Calculated properties

DFT (PBEsol) run on Ag3 In2 La1 (P63/mmc, #194) finished: ΔHf = -0.27 eV per atom
DFT (PBEsol) run on Cu4 Ni1 Pd1 Zn6 (I4/mmm, #139) finished: ΔHf = -0.19 eV per atom